crystal	symmetry	system	method	result
ScPt₅As	P4/mmm	-	r2SCAN	E_f -0.82 eV atom⁻¹
MgRuCo₂C	P4/mmm	(001) plane strained biaxially by +1.5%	PBEsol	magnetization M 0.38 μB/atom
Mg₃Cd₂ZnTe₆	P-4m2	+1% [001] uniaxial strain	HSE12s	theoretical band gap E_g 2.38 eV
VCoSi	Pnma	-	EV93	mean density of states in a window of roughly ±0.4 eV centred on E_F 0.714 states/eV per atom
UIr	P2₁/c	+1.5% [010] uniaxial strain	CHGNet 0.3.0 (machine-learned potential)	energy difference ΔE with respect to the unstrained lattice 0.468 meV per atom; σ (uniaxial, tension positive) 0.489 GPa
Ta₇Fe	I4/mmm	-	LDA	mean density of states in a window of roughly ±0.2 eV centred on E_F 0.923 states/eV per atom
Mg₃CdO₄	R-3m	-	r2SCAN	cell volume per atom 10.2 Å³ per atom
Sc₂CrNi₉	P4/mmm	+1.5% [001] uniaxial strain, lateral dimensions fixed	PBEsol	magnetization M 0.07 μB/atom